[rev-vdW-DF2//r2SCAN+rVV10] amorphous HfO2 with 6.7 OH per nm², (cyclopentadienyl)trimethoxohafnium adsorbed on a full inhibitor layer of acetic acid (bound by AcOH + OH* → C2H3O2* + H2O; 6.7 per nm²), less one molecule per cell,, 1.19 nm² cell (remark: not checked against measurements; includes a rearrangement of the surface; one patch of a glass that a learned potential made): molecular adsorption energy, E(surface + molecule) − E(surface) − E(molecule) = -0.64 eV
[optB88-vdW//r2SCAN+rVV10] clean (110) surface of tungsten, (cyclopentadienyl)tris(dimethylamido)zirconium adsorbed on a full inhibitor layer of (dimethylamino)trimethylsilane (bound by SiMe3(NMe2) → SiC5H14N* + ½ H2; 2.0 per nm²), 1.48 nm² of surface per supercell (remark: not checked against measurements): molecular adsorption energy, E(surface + molecule) − E(surface) − E(molecule) = -0.99 eV
[rev-vdW-DF2//r2SCAN+rVV10] methylated amorphous SiO2 with 2.8 × 10¹⁴ Si-CH3/cm² and 1.4 × 10¹⁴ OH/cm² (SiOCH model), dicarbonyl(cyclopentadienyl)cobalt adsorbed on a full inhibitor layer of acetic acid (bound by AcOH + OH* → C2H3O2* + H2O; 0.7 per nm²), 1.45 nm² of surface per supercell (remark: not checked against measurements; one patch of a glass that a learned potential made; the slab may have a lower form): molecular adsorption energy, E(surface + molecule) − E(surface) − E(molecule) = -0.59 eV
[optB88-vdW//r2SCAN+rVV10] clean TiN(100), tricarbonyl(trimethylenemethane)ruthenium adsorbed on a full inhibitor layer of 1,3-diisopropylimidazol-2-ylidene (bound by IiPr → C9H15N2* + ½ H2; 1.7 per nm²), less one molecule per cell,, 1.78 nm² of surface per supercell (remark: not checked against measurements): molecular adsorption energy, E(surface + molecule) − E(surface) − E(molecule) = -1.35 eV
[r2SCAN+rVV10] clean (0001) surface of ruthenium, H2 adsorbed on a full inhibitor layer of 2,2,6,6-tetramethyl-3,5-heptanedione (enol) (bound by Hthd → C11H19O2* + ½ H2; 1.9 per nm²), 1.57 nm² of surface per supercell (remark: this method missed its lab check on layers' densities and losses): molecular adsorption energy, E(surface + molecule) − E(surface) − E(molecule) = -0.64 eV
[rev-vdW-DF2//r2SCAN+rVV10] bare amorphous Al2O3, tricarbonyl(2,3-dimethylbutadiene)ruthenium adsorbed, 1.11 nm² cell (remark: this method missed its lab check on desorption; one patch of a glass that a learned potential made): molecular adsorption energy, E(surface + molecule) − E(surface) − E(molecule) = -1.05 eV
[rev-vdW-DF2//r2SCAN+rVV10] clean (111) surface of copper, bis(ethylcyclopentadienyl)ruthenium adsorbed on a full inhibitor layer of octylphosphonic acid (bound by OctPO3H2 → PC8H18O3* + ½ H2; 5.4 per nm²), less one molecule per cell,, 1.48 nm² of surface per supercell (remark: not checked against measurements; the reference layer relaxed to a lower form): molecular adsorption energy, E(surface + molecule) − E(surface) − E(molecule) = -0.42 eV
[HSE06-D3(BJ)//r2SCAN+rVV10] a-Si3N4 with 4.3 NH2/nm² and 4.3 NH/nm², bis(ethylcyclopentadienyl)ruthenium adsorbed on a full inhibitor layer of pinacolborane (bound by HBpin + H* → BC6H12O2* + H2; 1.7 per nm²), less one molecule per cell,, 1.16 nm² of surface per supercell (remark: not checked against measurements; one patch of a glass that a learned potential made; the slab has a lower form): molecular adsorption energy, E(surface + molecule) − E(surface) − E(molecule) = -1.25 eV
[optB88-vdW//r2SCAN+rVV10] disordered RuO2 adlayer on Ru(0001) with surface OH coverage of 3.8 per nm² (model of native RuOx on Ru), tetrakis(dimethylamido)hafnium adsorbed on a full inhibitor layer of acetylacetone (enol) (bound by Hacac + OH* → C5H7O2* + H2O; 2.5 per nm²), less one molecule per cell,, 1.57 nm² of surface per supercell (remark: not checked against measurements; its electronic state is in doubt; one patch of a glass that a learned potential made): molecular adsorption energy, E(surface + molecule) − E(surface) − E(molecule) = -1.77 eV
[optB88-vdW//r2SCAN+rVV10] distorted cubic TaN(100), bare, pentakis(dimethylamido)tantalum adsorbed on a full inhibitor layer of acetic acid (bound by AcOH → C2H3O2* + ½ H2; 5.2 per nm²), less one molecule per cell,, 1.54 nm² of surface per supercell (remark: not checked against measurements; its electronic state is in doubt; the ideal slab's distortion is peculiar to this cell): molecular adsorption energy, E(surface + molecule) − E(surface) − E(molecule) = -1.36 eV